DFT results

HSE06 on r2SCAN geometries run on a-GaZnO (Ga:Zn = 1:1), Ga atom (bonded to 5 O; to 4 O without the defect; 2.55 Å from the defect) at interstitial H (charge -1; as a hydroxyl; nearest metals Zn at 2.4 Å, Zn at 2.5 Å, Ga at 2.6 Å, Ga at 2.8 Å and Zn at 3.0 Å) (remark: such values missed their lab check; a learned potential made the glass; metals trap two of the electrons; includes a lasting rearrangement of the glass) finished: quadrupole coupling C_Q of ⁷¹Ga = 26.2 MHz
transition-state theory on RPBE//r2SCAN+rVV10 run on alpha-cristobalite SiO2 (101) surface, single silanol coverage 4.9 /nm², reaction O-WCl4* + Si2H6 → O-WHCl3* + SiH2(SiH3)Cl (ligand swap with a co-reactant; following O-H* + WCl5 → O-WCl4* + HCl; the grafted W is bonded to one O and one OH of the surface), 1.63 nm² simulation cell (remark: not checked against measurements; the reference surface relaxed to a lower form) finished: log10 of the rate of crossing the barrier in s⁻¹ (from the gas at 1 Torr, per free site, 100 °C) = -9.2, log10 of the rate of crossing the barrier in s⁻¹ (from the gas at 1 Torr, per free site, 200 °C) = -6.7, log10 of the rate of crossing the barrier in s⁻¹ (from the gas at 1 Torr, per free site, 300 °C) = -5.0, log10 of the rate of crossing the barrier in s⁻¹ (from the gas at 1 Torr, per free site, 400 °C) = -3.9
HISS run on an O vacancy with added H near the interface of amorphous ZrO2 on amorphous Al2O3, 5.4 Å into the amorphous ZrO2 from interface 1 (remark: one site in one model; a metastable level in HSE06; the glass itself may hold the carrier; includes a wider rearrangement of the stack; its depth differs with its charge; the same calculation in HSE06 missed its lab check) finished: transition level above valence band of amorphous ZrO2 (+1/0) = 5.09 eV, transition level above valence band of amorphous ZrO2 (0/-1) = 4.94 eV
ωB97M-V//ωB97X-D3(BJ) run on the gas-phase dissociation Co(CO)2(NO)(py) → Co(CO)2(NO) + pyridine, py: pyridine (remark: not checked against measurements; spin-contaminated) finished: bond dissociation energy at 0 K = 1.07 eV
HSE06 on r2SCAN geometries run on diamond (Fd-3m) with Ge on 1.56% of the C sites (2.8×10²¹ cm⁻³), periodic array of neutral dopants, at the undoped r2SCAN lattice, no spin-orbit coupling (remark: not checked against measurements; other states lie between the host-like edges) finished: calculated gap between the doped cell's filled and empty bands (at the sampled k-points) = 5.004 eV
r2SCAN+rVV10 run on Si3N4(0001) (β phase, OH: 6.0 nm⁻², NH: 6.0 nm⁻²), surface O atom (bonded to Si, and to Si of the adsorbate; accepting an H bond from N; level with the adsorbate-free surface's top heavy atom) beside intact adsorbed Si2Cl6, at a coverage of 0.67/nm² (remark: the surface is metastable, as it has a lower form; partly dissociated, with a bond stretched by over 18%; a bond of the surface opens) finished: bond length O-Si = 1.64 Å, bond length O-Si (to the adsorbate) = 1.65 Å, hydrogen-bond length from H to its acceptor (accepted from N) = 1.93 Å
ωB97M-V with measured sublimation enthalpies and rev-vdW-DF2's formation energy of the solid run on Mo(N(CH3)2)4 + 4 Si2Cl6 → MoSi2 + 6 SiCl4 + 4 CH3NCH2 + 2 H2, with MoSi2 as the solid and all other species gaseous (remark: this method missed its lab check) finished: reaction enthalpy at 298 K = -0.35 eV
RPBE-D3//r2SCAN+rVV10 run on ZrCl4 adsorption complex on hydroxylated α-Al2O3(0001) (5.1 terminal OH/nm², 5.1 bridging OH/nm²), coverage 0.73 × 10¹⁴ cm⁻², molecular state (remark: not checked against measurements; a bond of the surface opens) finished: adsorption energy (negative if bound) = -1.55 eV
r2SCAN+rVV10 run on fluorinated bixbyite Y2O3(111), with 3.1 F per nm², reaction Y* + F* + HI(g) → YI* + HF(g) at a top Y atom (originally bonded to 3 O and 3 F), 1.94 nm² cell (remark: not checked against measurements; a state may be metastable) finished: reaction energy of the ligand's uptake = 0.07 eV
r2SCAN+rVV10 run on SnF4(001) slab, reaction Sn(OCH3)* + F* + CH3OH(g) → Sn(OCH3)2* + HF(g) at a top Sn atom (originally bonded to 6 F), in-plane supercell area: 1.65 nm2 (remark: not checked against measurements) finished: reaction energy of the ligand's uptake = 0.18 eV
ωB97X-D3(BJ) run on the transition state of the gas-phase reaction CoCp2 + SiCl(OSiH3)3 → CoCpCl + Si(OSiH3)3(cyclo[CHCHCHCHCH]), quartet path; second reactant: a molecular model of a chloride; surface modeled: silica finished: Si-C distance (forming bond) = 2.36 Å, Si-C Mayer bond order (forming bond) = 0.44
B3LYP-D4/C-PCM run on second transition state for cleavage of the Si–Ge bond in the SiGe cluster model SiH2(OH)-GeH3 by NH2O⁻ in water, 3 further explicit waters, etchant at 1 mol/L, associative path; at this point: Si-Ge breaks finished: Si-Ge distance (bond to the leaving group) = 2.981 Å, magnitude of the imaginary frequency = 70 cm-1
LAK on r2SCAN geometries run on amorphous In-Ga oxide (In:Ga = 1:5), Ga atom (bonded to 6 O; 2.66 Å from the defect) at interstitial H (charge -1; as a hydroxyl; nearest metals Ga at 2.4 Å, Ga at 2.7 Å, In at 2.7 Å, Ga at 2.8 Å and In at 3.2 Å) (remark: such values missed their lab check; a learned potential made the glass; it may ionize in a larger cell; metals trap two of the electrons, and in HSE06 such forms are almost never as stable as charge +1) finished: quadrupole coupling C_Q of ⁷¹Ga = 30.8 MHz
r2SCAN meta-GGA run on aluminum nitride, complex of nitrogen-site sulfur and aluminum-site titanium (SN–TiAl), most stable geometry for each charge state (remark: not checked against measurements) finished: relaxation volume (charge 0) = 17.2 Å³, slope of the formation energy with tensile biaxial strain in the (001) plane (charge 0) = -388 meV/%, slope of the formation energy with tensile strain under uniaxial stress along [100] (charge 0) = -138 meV/%
r2SCAN+rVV10 run on a 2-atom Sb cluster on monolayer 1T-SnS2, lowest form found, unreacted with the surface (remark: this method missed its lab check) finished: binding energy per atom against isolated adatoms (positive if bound) = 0.74 eV, energy to detach one atom as an isolated adatom = 1.47 eV, binding energy per atom against free atoms (positive if bound) = 1.53 eV
r2SCAN + Landauer transport run on Cl-decorated Σ9 (114)[1-10] symmetric tilt grain boundary in bcc W, interstitial site, solute coverage 4.69 atoms/nm² (remark: this method missed its lab check on pure metals' clean boundaries; the solute changed the boundary's structure; the functionals differ widely on the added resistance; may not be converged) finished: specific resistance added to the clean boundary's = 0.41 fΩ m², specific resistance = 1.74 fΩ m², mean electron reflection probability = 60.2 %, Landauer conductance per area = 0.3462 ×10¹⁵ S/m²
r2SCAN ΔSCF on r2SCAN+rVV10 geometries run on pristine Ti(0001), C atom (in C5H14NSi; bonded to 3 H and N) of reacted SiMe3(NMe2) (split into C5H14NSi (on Ti) and H (on Ti)), at a coverage of 0.84/nm² (remark: not checked against measurements; other products may be lower) finished: core-level C 1s binding-energy shift (relative to C bonded to 3 H and N in gaseous SiMe3(NMe2), after adding the adsorbate-free surface's work function) = -0.71 eV, initial-state part of the C 1s shift (relative to C bonded to 3 H and N in gaseous SiMe3(NMe2), after adding the adsorbate-free surface's work function) = 1.81 eV, final-state (screening) part of the C 1s shift (relative to C bonded to 3 H and N in gaseous SiMe3(NMe2), after adding the adsorbate-free surface's work function) = -2.52 eV
DFT (PBEsol) run on Bi_4 cluster on H-terminated 4H-SiC(0001) (one H per top-layer Si atom), lowest-energy isomer identified, without surface reaction (remark: the same calculation in r2SCAN+rVV10 missed its lab check; rests on an intact structure that is metastable against reacting with the surface) finished: binding energy per atom against isolated adatoms (positive if bound) = 2.37 eV, energy to detach one atom as an isolated adatom = 3.99 eV
optB88-vdW//rev-vdW-DF2 run on HCHO* dissociation into CH2* + O* on the Ru(0001) surface at an acac coverage of 2.5 nm⁻², 1.59 nm² cell, acac: acetylacetonate (remark: the same calculation in rev-vdW-DF2 missed its lab check on clean surfaces' barriers; the barrier may be too high, as the path starts above the reactants' lowest state; the clean surface's cell may differ in width) finished: energy of the transition state less that on the clean surface, both relative to the gas = 0.31 eV
TASK on r2SCAN geometries run on rutile GeO2:F (P42/mnm) with F_O on 2.08% of O sites, 1.5×10²¹ cm⁻³, periodically repeated neutral dopants, lattice constants fixed at the undoped r2SCAN values, no SOC (remark: the same calculation in HSE06 missed its lab check) finished: Fermi level above the valence band edge = 4.501 eV, rise of the absorption edge = 1.358 eV, optical effective mass of the electrons = 0.507 m_e, unscreened plasma energy = 2.01 eV
RPBE//rev-vdW-DF2 run on SiH3 adsorbed on a CoSi2(111) slab, Si-terminated and precovered with 3.4 EtCp per nm², periodic surface cell of 1.49 square nanometres (remark: the same calculation in rev-vdW-DF2 missed its lab check on clean surfaces; the surface itself rearranges; the layer has a lower arrangement that the search missed; the clean surface's cell may differ in width) finished: change in adsorption energy from the clean surface (positive if weaker) = -0.51 eV
LAK on r2SCAN geometries run on amorphous In-Ga oxide (In:Ga = 1:2), O atom (bonded to 3 In and 1 Ga; 2.96 Å from the defect) at interstitial H (charge -1; as a hydroxyl; nearest metals Ga at 2.5 Å, Ga at 2.5 Å, Ga at 2.5 Å, Ga at 2.6 Å and In at 2.8 Å) (remark: such values missed their lab check; a learned potential made the glass; metals trap two of the electrons, and in HSE06 such forms are almost never as stable as charge +1; includes a lasting rearrangement of the glass) finished: quadrupole coupling C_Q of ¹⁷O = -3.92 MHz
HSE06 hybrid DFT run on monoclinic hafnium oxide, complex of hafnium-site scandium and a copper interstitial (Sc_Hf–Cu_i), spin state with total moment 0 μB for defect charge +2 and 1 μB for defect charge +1 (remark: the host also self-traps holes; such barriers missed their lab check, and real ones can be far lower) finished: classical capture barrier from the configuration-coordinate curves (hole capture at charge +1) = 0.01 eV, Marcus capture barrier (hole capture at charge +1) = 0.01 eV
PBEsol on HSE06 geometries run on zircon-type ZrSiO4, complex of oxygen-site nitrogen and a missing oxygen atom (NO–VO), charge 0, spin 1/2, about Cs symmetry, nucleus: Zr with 6 O at 2.07 to 2.27 Å and 1 N at 2.12 Å, 3.06 Å from the atom with the most spin (remark: this charge is never the stable one; the isotropic part lacks core polarization) finished: axial ⁹¹Zr hyperfine coupling b (A∥ = a + 2b) = -2.38 MHz